Relaxed structures from a DFT study of the reaction O-Hf(NMe2)3* + H2O → O-Hf(NMe2)2(OH)* + HNMe2 (co-reactant's ligand exchange; following O-H* + Hf(NMe2)4 → O-Hf(NMe2)3* + HNMe2; the grafted Hf is bonded to one O and one OH of the surface) on amorphous Ta2O5 with 4.7 OH per nm²

They can include metastable forms and reference structures, such as a clean host or a free molecule. Learned potentials proposed many of the starting structures, and made any amorphous part.

A slab (C4H24HfN2O67Ta24), relaxed in r2SCAN+rVV10 with the first 49 atoms held:
122
Lattice="11.1278 0 0 -0.443 11.4116 0 0 0 27.5" pbc="T T F"
H 3.724 9.519 6
H 2.882 7.387 6.176
O 2.842 9.295 6.318
O 2.924 6.495 6.567
H 0.595 9.244 6.573
H 1.854 0.684 7.546
O 0.745 9.534 7.479
H 6.773 5.905 7.679
O 9.882 7.999 7.74
O 7.698 6.181 7.752
O 4.599 10.291 7.785
O 2.536 0.328 8.125
O 4.84 5.154 8.054
Ta 2.679 9.712 8.248
Ta 3.183 6.081 8.387
O 7.596 0.341 8.471
O 9.711 10.951 8.577
H 5.228 4.593 8.747
O 1.61 5.16 8.701
O 10.525 2.332 8.774
O 10.202 5.142 8.752
Ta 9.133 6.652 8.841
O 3.209 7.957 8.753
Ta 5.841 0.005 9.033
O 1.934 2.64 8.963
Ta 10.502 9.309 9.037
O 4.866 1.625 9.154
Ta 9.224 1.087 9.33
Ta 0.371 3.85 9.551
O 7.918 2.576 9.663
O 1.227 9.525 9.707
Ta 3.028 1.444 9.814
O 8.508 8.423 9.819
O 3.427 10.754 9.916
O -0.254 7.551 10.129
O 3.652 5.793 10.381
O 8.093 5.995 10.474
O 5.946 4.169 10.618
O 5.814 10.594 10.649
Ta 7.89 4.029 10.814
O 9.86 3.814 10.904
O 9.649 0.663 11.041
O 5.704 8.032 10.97
O 10.435 9.963 11.014
O 1.763 1.004 11.234
O 3.557 2.826 11.165
O 1.224 3.877 11.188
Ta 7.494 7.897 11.373
O 2.809 8.551 11.393
Ta 4.35 4.615 11.548
Ta 0.822 8.477 11.516
Ta 4.388 9.51 11.626
Ta 0.204 0.008 12.235
O 1.21 6.731 12.309
O -0.065 2.031 12.55
O 7.717 9.418 12.453
O 3.772 11.212 12.493
O 8.01 3.543 12.598
Ta 1.95 2.686 12.7
O 0.989 9.999 12.72
O 10.256 8.096 12.76
O 5.398 5.502 12.892
Ta 10.032 3.587 13.011
O 2.948 4.564 12.959
O 10.045 5.444 13.046
O 7.721 6.843 12.997
O 4.796 8.982 13.342
O 3.544 2.258 13.676
O 9.661 11.115 13.696
O 1.586 0.862 13.76
O 0.811 3.901 13.825
Ta 1.729 5.822 13.842
Ta 3.44 0.333 14.061
Ta 9.662 7.024 14.11
O 3.101 7.054 14.109
Ta 8.15 10.152 14.164
O 6.621 11.234 14.239
Ta 6.471 5.983 14.37
O 9.445 3.172 14.768
O 8.613 8.469 14.947
O 2.84 10.008 14.906
O 0.242 6.717 14.972
O 8.333 5.694 15.104
Ta 3.914 8.465 15.164
O 5.588 7.253 15.328
O 6.213 4.431 15.397
O 4.722 0.739 15.473
H 0.618 9.369 15.68
O 2.173 5.239 15.827
Ta 8.009 3.774 15.898
H 3.097 5.025 15.999
Ta 6.451 0.336 16.067
O 7.252 2.012 16.135
O 5.286 9.652 16.171
O 7.89 10.712 16.183
H 10.259 9.979 16.407
H 6.001 9.071 16.461
H 0.242 4.329 16.613
O 2.924 7.835 16.612
C 0.13 9.584 16.633
H 8.308 10.324 16.959
Hf 1.259 6.787 17.142
H 0.696 10.399 17.109
O -0.065 5.001 17.237
O 8.64 4.171 17.49
H 10.109 4.762 17.469
N 0.07 8.415 17.484
O 6.282 0.164 17.964
H 9.359 8.864 18.427
H 5.445 10.836 18.428
C 10.418 8.671 18.674
N 1.776 6.317 19.034
H 2.459 8.308 19.189
H -0.34 9.55 19.223
H 1.2 4.315 19.262
H 10.44 7.813 19.348
C 1.679 5.112 19.828
C 2.406 7.393 19.785
H 2.672 4.764 20.145
H 3.429 7.126 20.083
H 1.09 5.284 20.741
H 1.84 7.62 20.699

A slab (C4H24HfN2O67Ta24), relaxed in r2SCAN+rVV10 with the first 49 atoms held:
122
Lattice="11.1278 0 0 -0.443 11.4116 0 0 0 27.5" pbc="T T F"
H 3.724 9.519 6
H 2.882 7.387 6.176
O 2.842 9.295 6.318
O 2.924 6.495 6.567
H 0.595 9.244 6.573
H 1.854 0.684 7.546
O 0.745 9.534 7.479
H 6.773 5.905 7.679
O 9.882 7.999 7.74
O 7.698 6.181 7.752
O 4.599 10.291 7.785
O 2.536 0.328 8.125
O 4.84 5.154 8.054
Ta 2.679 9.712 8.248
Ta 3.183 6.081 8.387
O 7.596 0.341 8.471
O 9.711 10.951 8.577
H 5.228 4.593 8.747
O 1.61 5.16 8.701
O 10.525 2.332 8.774
O 10.202 5.142 8.752
Ta 9.133 6.652 8.841
O 3.209 7.957 8.753
Ta 5.841 0.005 9.033
O 1.934 2.64 8.963
Ta 10.502 9.309 9.037
O 4.866 1.625 9.154
Ta 9.224 1.087 9.33
Ta 0.371 3.85 9.551
O 7.918 2.576 9.663
O 1.227 9.525 9.707
Ta 3.028 1.444 9.814
O 8.508 8.423 9.819
O 3.427 10.754 9.916
O -0.254 7.551 10.129
O 3.652 5.793 10.381
O 8.093 5.995 10.474
O 5.946 4.169 10.618
O 5.814 10.594 10.649
Ta 7.89 4.029 10.814
O 9.86 3.814 10.904
O 9.649 0.663 11.041
O 5.704 8.032 10.97
O 10.435 9.963 11.014
O 1.763 1.004 11.234
O 3.557 2.826 11.165
O 1.224 3.877 11.188
Ta 7.494 7.897 11.373
O 2.809 8.551 11.393
Ta 0.819 8.475 11.517
Ta 4.349 4.616 11.55
Ta 4.385 9.512 11.621
Ta 0.208 0.008 12.232
O 1.218 6.725 12.3
O -0.064 2.03 12.549
O 7.72 9.417 12.454
O 3.772 11.212 12.497
O 8.008 3.539 12.597
Ta 1.95 2.688 12.7
O 0.993 10 12.714
O 10.261 8.09 12.754
O 5.398 5.505 12.894
Ta 10.029 3.582 13.012
O 2.949 4.563 12.961
O 10.042 5.439 13.041
O 7.717 6.848 13
O 4.783 8.986 13.345
O 3.545 2.263 13.685
O 9.671 11.116 13.698
O 1.591 0.866 13.756
O 0.81 3.9 13.82
Ta 1.717 5.823 13.841
Ta 3.445 0.34 14.065
Ta 9.678 7.017 14.113
O 3.089 7.054 14.126
Ta 8.163 10.151 14.164
O 6.632 11.231 14.24
Ta 6.469 5.99 14.371
O 9.443 3.174 14.77
O 2.82 10.019 14.923
O 0.253 6.713 14.962
O 8.644 8.474 14.952
O 8.333 5.702 15.107
Ta 3.904 8.48 15.152
O 5.576 7.254 15.331
O 6.213 4.436 15.4
O 4.737 0.737 15.473
O 2.181 5.197 15.826
Ta 8.01 3.781 15.901
H 3.075 4.863 15.963
Ta 6.467 0.334 16.066
O 7.257 2.014 16.137
O 5.285 9.652 16.163
O 7.917 10.712 16.179
H 5.992 9.063 16.457
O 2.906 7.867 16.616
H 10.409 9.62 16.593
H 0.315 4.221 16.806
H 1.006 9.537 16.948
H 8.343 10.314 16.943
Hf 1.389 6.691 17.223
O -0.038 4.954 17.324
C 0.015 9.339 17.367
O 8.628 4.181 17.497
H 10.12 4.743 17.49
H 8.889 7.909 17.601
N -0.128 7.949 17.766
O 6.304 0.15 17.962
H 4.182 5.937 18.044
H -0.122 10.018 18.222
C 9.693 7.698 18.328
H 5.462 10.823 18.425
H 9.58 6.658 18.637
N 2.268 6.049 18.911
C 3.672 5.697 18.981
H 3.814 4.626 19.182
H 9.512 8.328 19.213
H 4.183 6.251 19.781
C 1.567 5.76 20.143
H 0.514 6.038 20.062
H 1.612 4.69 20.393
H 1.995 6.318 20.988

A slab (C4H24HfN2O67Ta24), relaxed in r2SCAN+rVV10 with the first 49 atoms held:
122
Lattice="11.1278 0 0 -0.443 11.4116 0 0 0 27.5" pbc="T T F"
H 3.724 9.519 6
H 2.882 7.387 6.176
O 2.842 9.295 6.318
O 2.924 6.495 6.567
H 0.595 9.244 6.573
H 1.854 0.684 7.546
O 0.745 9.534 7.479
H 6.773 5.905 7.679
O 9.882 7.999 7.74
O 7.698 6.181 7.752
O 4.599 10.292 7.785
O 2.536 0.328 8.125
O 4.84 5.154 8.054
Ta 2.679 9.712 8.248
Ta 3.183 6.081 8.387
O 7.596 0.341 8.471
O 9.711 10.951 8.577
H 5.228 4.592 8.747
O 1.61 5.16 8.701
O 10.525 2.332 8.774
O 10.202 5.142 8.752
Ta 9.133 6.652 8.841
O 3.209 7.957 8.753
Ta 5.841 0.005 9.033
O 1.934 2.64 8.963
Ta 10.502 9.309 9.037
O 4.866 1.625 9.154
Ta 9.224 1.087 9.33
Ta 0.372 3.85 9.551
O 7.918 2.576 9.663
O 1.227 9.526 9.707
Ta 3.028 1.444 9.814
O 8.508 8.423 9.819
O 3.427 10.754 9.916
O -0.254 7.551 10.128
O 3.652 5.792 10.381
O 8.093 5.994 10.474
O 5.946 4.169 10.618
O 5.814 10.594 10.649
Ta 7.89 4.029 10.814
O 9.86 3.814 10.904
O 9.649 0.663 11.041
O 5.704 8.032 10.97
O 10.435 9.963 11.014
O 1.763 1.004 11.234
O 3.557 2.826 11.165
O 1.224 3.877 11.188
Ta 7.494 7.897 11.373
O 2.809 8.551 11.393
Ta 0.823 8.478 11.514
Ta 4.348 4.616 11.55
Ta 4.386 9.512 11.626
Ta 0.211 0.009 12.229
O 1.216 6.716 12.281
O -0.064 2.031 12.546
O 7.729 9.415 12.452
O 3.771 11.215 12.497
O 8.009 3.542 12.598
Ta 1.951 2.688 12.701
O 1.002 10.006 12.708
O 10.282 8.094 12.77
O 5.399 5.499 12.899
Ta 10.031 3.583 13.007
O 2.946 4.569 12.958
O 10.046 5.442 13.034
O 7.723 6.85 13.003
O 4.781 8.986 13.347
O 3.543 2.268 13.691
O 9.679 11.116 13.698
O 1.591 0.87 13.756
O 0.807 3.9 13.819
Ta 1.707 5.829 13.828
Ta 3.445 0.34 14.067
Ta 9.685 7.013 14.117
O 3.058 7.079 14.127
Ta 8.173 10.149 14.163
O 6.641 11.229 14.236
Ta 6.471 5.988 14.373
O 9.451 3.173 14.766
O 2.821 10.026 14.934
O 0.248 6.676 14.987
O 8.654 8.475 14.953
O 8.34 5.7 15.108
Ta 3.895 8.482 15.166
O 5.571 7.253 15.322
O 6.22 4.443 15.416
O 4.744 0.742 15.466
O 2.245 5.136 15.783
Ta 8.024 3.781 15.904
H 3.128 4.759 15.874
Ta 6.474 0.336 16.057
O 7.264 2.016 16.133
O 5.295 9.656 16.16
O 7.93 10.719 16.175
H 6.002 9.064 16.445
H 0.33 4.131 16.606
O 2.936 7.847 16.638
H 8.343 10.319 16.945
O 0.093 4.788 17.272
Hf 1.525 6.532 17.261
H 9.324 6.688 17.445
O 8.671 4.165 17.49
H 10.262 4.628 17.5
H 9.243 8.446 17.597
H 4.353 5.849 17.803
O 6.31 0.156 17.956
C 9.679 7.533 18.037
N -0.012 7.594 18.062
H 0.12 9.685 18.405
H 5.468 10.821 18.406
C 3.956 5.609 18.794
C 0.466 8.731 18.832
H 1.561 8.764 18.85
N 2.54 5.912 18.878
H 4.158 4.547 18.992
H 9.26 7.429 19.049
H 4.534 6.195 19.523
H 0.122 8.684 19.876
C 1.998 5.633 20.19
H 0.933 5.869 20.219
H 2.117 4.574 20.456
H 2.504 6.224 20.967

A slab (C4H24HfN2O67Ta24), relaxed in r2SCAN+rVV10 with the first 49 atoms held:
122
Lattice="11.1278 0 0 -0.443 11.4116 0 0 0 27.5" pbc="T T F"
H 3.724 9.519 6
H 2.882 7.387 6.176
O 2.842 9.295 6.318
O 2.924 6.495 6.567
H 0.595 9.244 6.573
H 1.854 0.684 7.546
O 0.745 9.534 7.479
H 6.773 5.905 7.679
O 9.882 7.999 7.74
O 7.698 6.181 7.752
O 4.599 10.292 7.785
O 2.536 0.328 8.125
O 4.84 5.154 8.054
Ta 2.679 9.712 8.248
Ta 3.183 6.081 8.387
O 7.596 0.341 8.471
O 9.711 10.951 8.577
H 5.228 4.592 8.747
O 1.61 5.16 8.701
O 10.525 2.332 8.774
O 10.202 5.142 8.752
Ta 9.133 6.652 8.841
O 3.209 7.957 8.753
Ta 5.841 0.005 9.033
O 1.934 2.64 8.963
Ta 10.502 9.309 9.037
O 4.866 1.625 9.154
Ta 9.224 1.087 9.33
Ta 0.372 3.85 9.551
O 7.918 2.576 9.663
O 1.227 9.526 9.707
Ta 3.028 1.444 9.814
O 8.508 8.423 9.819
O 3.427 10.754 9.916
O -0.254 7.551 10.128
O 3.652 5.792 10.381
O 8.093 5.994 10.474
O 5.946 4.169 10.618
O 5.814 10.594 10.649
Ta 7.89 4.029 10.814
O 9.86 3.814 10.904
O 9.649 0.663 11.041
O 5.704 8.032 10.97
O 10.435 9.963 11.014
O 1.763 1.004 11.234
O 3.557 2.826 11.165
O 1.224 3.877 11.188
Ta 7.494 7.897 11.373
O 2.809 8.551 11.393
Ta 0.823 8.477 11.514
Ta 4.349 4.616 11.55
Ta 4.386 9.512 11.626
Ta 0.211 0.009 12.23
O 1.216 6.716 12.281
O -0.064 2.03 12.546
O 7.729 9.415 12.453
O 3.772 11.216 12.497
O 8.009 3.543 12.598
Ta 1.951 2.687 12.701
O 1.002 10.006 12.708
O 10.283 8.094 12.771
O 5.4 5.499 12.898
Ta 10.032 3.583 13.007
O 2.946 4.569 12.957
O 10.048 5.442 13.035
O 7.724 6.849 13.002
O 4.781 8.987 13.346
O 3.543 2.268 13.691
O 9.679 11.116 13.699
O 1.592 0.87 13.756
O 0.807 3.898 13.818
Ta 1.707 5.828 13.828
Ta 3.446 0.34 14.067
Ta 9.687 7.012 14.119
O 3.059 7.077 14.126
Ta 8.173 10.148 14.165
O 6.641 11.227 14.238
Ta 6.472 5.988 14.373
O 9.45 3.17 14.765
O 2.82 10.026 14.932
O 0.249 6.675 14.99
O 8.655 8.474 14.954
O 8.341 5.699 15.107
Ta 3.895 8.483 15.164
O 5.571 7.254 15.321
O 6.221 4.444 15.416
O 4.744 0.741 15.467
O 2.247 5.13 15.779
Ta 8.024 3.78 15.903
H 3.126 4.742 15.869
Ta 6.473 0.335 16.059
O 7.263 2.016 16.136
O 5.292 9.655 16.161
O 7.93 10.718 16.176
H 5.998 9.064 16.449
H 0.345 4.11 16.63
O 2.932 7.848 16.635
H 8.347 10.322 16.946
O 0.105 4.776 17.286
Hf 1.536 6.522 17.262
H 9.332 6.69 17.433
O 8.672 4.164 17.489
H 10.272 4.623 17.509
H 9.262 8.444 17.634
H 4.392 5.901 17.756
O 6.311 0.154 17.958
C 9.689 7.516 18.051
N -0.002 7.567 18.087
H 5.472 10.821 18.414
H 0.147 9.641 18.516
C 4.015 5.631 18.747
H 4.249 4.572 18.921
N 2.591 5.893 18.852
C 0.48 8.668 18.905
H 1.576 8.688 18.929
H 9.261 7.386 19.056
H 4.585 6.218 19.482
H 0.131 8.582 19.944
C 2.067 5.569 20.161
H 0.997 5.778 20.204
H 2.214 4.507 20.399
H 2.564 6.154 20.948
